Simulation summary

crystal  space group  system  functional  result
Zn2Cd4Se5Te  P3m1  at 0.5 GPa  DFT-r2SCAN  lattice parameter a 4.247 angstrom; c 21.14 angstrom; ρ 5.546 g/cc; mean NN distance 2.587 angstrom; minimum first-shell distance around Se 2.456 angstrom; longest Se–neighbour distance in the first coordination sphere 2.647 angstrom
cadmium tin selenide CdSnSe2  P4/mmm  -  PBEsol+D3(BJ)  ΔE_f -0.46 eV atom⁻¹